rhombohedral Mo$_2$Ti$_3$Si$_2$C$_7$ (R3m), biaxially strained by -2.25% in the (0001) plane; HSE12; computed bandgap 0.00 eV
tetragonal manganese nickel nitride (P$\bar{4}$m2); HSE06; computed bandgap 0.00 eV
orthorhombic BiSbS$_2$O$_2$ (Cmcm); r2SCANh; computed bandgap 0.79 eV
monoclinic Bi$_3$Ni$_2$Fe$_2$Zr$_4$Sb (C2); HSE06; computed bandgap 0.86 eV